Calculated properties

HISS run on a Ge vacancy near the interface of HfO2 on Ge(001), 7.5 Å into the Ge from interface 1, the upper (001) face of Ge against HfO2, at a site bonded to 4 Ge (remark: one site in one model; a nearby site is lower; a lower state of another sort isn't counted; not converged with the cell's size; the same calculation in HSE06 missed its lab check) finished: E(0/-1) − EV, with EV of Ge = 0.38 eV
r²SCAN run on amorphous In-Ga-Zn oxide (In:Ga:Zn = 1:1:4), Zn atom (bonded to 4 O; 3.08 Å from the defect) at interstitial H (charge -1; as H on metal; nearest metals Zn at 1.6 Å, Zn at 1.7 Å, In at 2.9 Å, In at 2.9 Å and Zn at 3.0 Å) (remark: not checked against measurements; a learned potential made the glass; usually not the lowest form at this charge; without the cell's charged background, about 0.2 eV higher per unit of positive charge; with the core hole its sign may differ) finished: initial-state zinc 1s core-electron binding energy minus its mean value in the film without defects = -0.06 eV, defect-induced initial-state shift in the Zn 1s binding energy of the same atom = 0.03 eV